formula  symmetry  theory  average volume per atom [Å^3/atom]
LiNbF6  P-31c  optB86b-vdW  14.4
LaNi8P24  Pm-3  r²SCAN  14.7
Ge3O6Ti  R3  r²SCAN  14.3
ScPdSn  F-43m  DFT-LDA  20.4
AcBa16FO47Sn15  P1  B3LYP  15.0
O6SnTi2  I41/amd  r²SCAN+U  12.2
Al2S4Sn  Pnna  r²SCAN+rVV10  23.3
Co3GaMn2  P-3m1  r²SCAN  11.8
O7Ta2Ti  P-1  HSE  13.2
Ba6Mn5V2O3(PO4)(P2O7)5  P1  r²SCAN+U  13.3
bismuth tin oxide (Bi2Sn2O7)  P41212  r²SCAN  13.8
O36Pb18TeTi5  Cm  r²SCAN+rVV10  15.8